WNi4Cu (F-43m) by TM => density of states within about 0.2 eV of the Fermi level 0.939 states/eV per atom
Mg2ZnSi (Amm2) by PBEsol => density of states within about 0.2 eV of the Fermi level 0.285 states/eV per atom, mean Fermi velocity 8.767 10⁵ m/s, shear modulus (Hill average) 32.71 GPa, Young's modulus (Hill average) 82.82 GPa, Drude plasma energy (mean over directions) 5.901 eV, resistivity times mean free path, ρλ (mean over directions) 13.98 10⁻¹⁶ Ω m²